According to revPBE+D3(BJ), BPO4 in C2, monoclinic (remark: doubtful: it includes the strain energy of another functional's geometry) has a relative energy E_rel (reference: P3121 ordering) of 206.5 meV per atom.
According to DFT-PBEsol, GaTaO4 in C2 (remark: doubtful: it includes the strain energy of another functional's geometry) has a relative energy E_rel (reference: P3121 ordering) of -10.25 meV per atom.